DFT-r2SCAN run on RaSrF2 [R-3m] finished: lowest zone-center optical phonon frequency (negative if imaginary) = 69.21 cm^-1
DFT-HSE06 run on ordered Si0.5Sn0.5 [P3m1, #156] finished: lowest zone-center optical phonon frequency (negative if imaginary) = 43.59 cm^-1
rev-vdW-DF2 run on Hf2Mo3Pt [R-3m, #166] finished: lowest zone-center optical phonon frequency (negative if imaginary) = 75.52 cm^-1
DFT-r2SCAN run on Ca2Co2BSi [Immm, #71], biaxial ε∥ = -3%, (100) plane finished: lowest zone-center optical phonon frequency (negative if imaginary) = 107.9 cm^-1
PET-OMat-S (machine-learned potential) run on Ta3Cr [P4/mmm, #123], biaxial ε∥ = +1%, (100) plane finished: lowest zone-center optical phonon frequency (negative if imaginary) = 89.79 cm^-1
r²SCAN+D3(BJ) run on tin sesquioxide [C2/m, #12], biaxial ε∥ = -2%, (001) plane finished: lowest zone-center optical phonon frequency (negative if imaginary) = 70.85 cm^-1
DFT-r2SCAN run on Ba3AsBr3 [Pm-3m, #221], cell parameters taken from Sr3AsBr3 finished: lowest zone-center optical phonon frequency (negative if imaginary) = -33.73 cm^-1, optical birefringence (extraordinary minus ordinary) = 0.000
DFT-PBEsol run on LiNbO3-type lithium tantalate, biaxial ε∥ = -0.8%, (10-10) plane finished: lowest zone-center optical phonon frequency (negative if imaginary) = 139.1 cm^-1, orientationally averaged electronic relative permittivity εr,∞ = 5.117, static refractive index n(0) averaged over directions = 2.262 [measured: unstrained LiTaO3 (R3c): electronic permittivity = 4.73 (single crystal, at 500 nm, in the basal plane, square of index near 500 nm, not long-wavelength limit); unstrained LiTaO3 (trigonal, R3c): refractive index = 2.176 (at 633 nm)]